crystal, functional, energy from the start [eV]
"Si: the Si(001) surface with 3 N and 2 O added, structure 3505df", PBEsol, -0.61
"HfO2: the (−111) surface of monoclinic HfO2 with 1 O and 4 H added, structure 60bcd6", PBEsol, -1.72